Calculations on intermetallic Hf3RhZn2 (P4/mmm) with DFT (r2SCAN) yield a unscreened plasma energy of free electrons of 3.49 eV, a least unscreened plasma energy over polarisations of 2.82 eV, a lowest plasmon of 15.65 eV, a plasmonic quality −ε1/ε2 at 633 nm of 0.18, a sunlight absorbed by an opaque piece of 42 % and a daylight through a 10 nm film of 22 %.